Simulation summary

DFT-PBEsol gives trigonal Cu3Ni4Co3 (space group P3m1, no. 156) a ΔEf of 0.02 eV per atom.
DFT-PBE gives a substitutional Zn impurity at the Co site (ZnCo) in CsCl-type FeCo (1 in 16) a total magnetic moment per cell of 69.95 Bohr magnetons and a maximum spin magnetic moment on a single atom of 2.764 Bohr magnetons.